DFT results

Within HSE06@PBE, the (010) facet of orthorhombic AlGa2PAs2 (#44) (t_film = 17.8 Å) is found to have a conduction band minimum below the vacuum level of 4.03 eV. Within PET-MAD-S 1.6 (machine-learned potential), the (11-20) surface of Ag2F (P-3m1) (4.3 Å film) is found to have a surface energy per unit area of 0.78 J m⁻². Within GLLB-SC, CsCl-type RbBr (Pm-3m) is found to have a calculated E_gap of 7.89 eV. When RbBr (NaCl structure, Fm-3m) is measured, the band gap is 7.51 eV. Within PBE, the (010) facet of orthorhombic NiPtSi2 (#26) (t_film = 17.6 Å) is found to have an electron work function of 4.70 eV. Ga2ScAlP4 (I212121) was studied in SCAN (remark: doubtful: it includes the strain energy of another functional's geometry), where its formation energy per atom equals -0.66 eV per atom. A neutral nitrogen vacancy defect in tetragonal AlMg2N2I (#119) (calculated in a cell of 30 atoms) was studied in HSE03, where its calculated widest DOS gap near the Fermi level E_F equals 1.015 eV, its calculated E_gap (HOMO-LUMO) equals 0.194 eV, its total spin magnetic moment of the cell equals 0.999 μB and its maximum spin magnetic moment on a single atom equals 0.103 μB. Within PBEsol, rammelsbergite (nickel diarsenide) is found to have an a-axis lattice constant of 4.726 Å, a cell length b of 5.761 Å and a c lattice constant of 3.538 Å. In the lab, it shows a = 4.79 Å (oP6, on the paper's own axes). Within PBE0@PBE, the (0001) facet of quartz-type germanium(IV) oxide (t_film = 9.5 Å) is found to have an IP of 10.01 eV. Within PBEsol, the (10-10) facet of hexagonal Zr3C2N (#182) (t_film = 14.6 Å) is found to have an average nearest-neighbor distance of 2.240 Å, a film thickness measured between the outermost atomic centers of 12.90 Å and a minimum distance between any two atoms of 2.085 Å. Within PBE, δ-tungsten mononitride (#187) is found to have an a-axis lattice constant of 2.869 Å and a c lattice constant of 2.902 Å. As measured, it has a = 2.893, c = 2.826 Å (delta, hexagonal). Within PBE, the (11-20) facet of rhombohedral ordered Cs0.5Na0.5Cl (#166) (t_film = 11.1 Å) is found to have a conduction band minimum below the vacuum level of 1.44 eV. Within WC, the (100) facet of tetragonal LaSi2NbO8 (#119) (t_film = 10.4 Å) (remark: doubtful: it includes the strain energy of another functional's geometry) is found to have a surface energy per unit area of 0.53 J m⁻². Within PBE+U, the (100) facet of monoclinic MgTiO3 (magnesium titanium trioxide) (#12) (t_film = 6.3 Å) (remark: doubtful: it includes the strain energy of another functional's geometry) is found to have a surface energy per unit area of 0.33 J m⁻². Within PET-OMAD-S+D3(BJ) (machine-learned potential), a nanosheet of rhombohedral ordered InTe0.5Se0.5 (#160) (3 monolayers) is found to have a cleavage energy E_cl of 0.51 J m⁻². ScAl2N3 (Immm) was studied in r²SCAN+rVV10, where its calculated widest DOS gap near the Fermi level E_F equals 1.760 eV and its calculated E_gap (HOMO-LUMO) equals 1.760 eV. Zn substituting for Au in W2AuAl5 (P4/mmm) (1 in 4) was studied in RPBE (remark: doubtful: it includes the strain energy of another functional's geometry), where its substitutional energy equals -0.98 eV.